Computed values

| crystal | space group | functional | mean atoms-in-molecules (AIM) charge on Tb [e] | mean atoms-in-molecules (AIM) charge on Co [e] | mean atoms-in-molecules (AIM) charge on Ga [e] |
|---|---|---|---|---|---|
| tetragonal Tb$_{2}$CoGa$_{8}$ | P4/mmm | r2SCAN | 1.33 | -0.56 | -0.26 |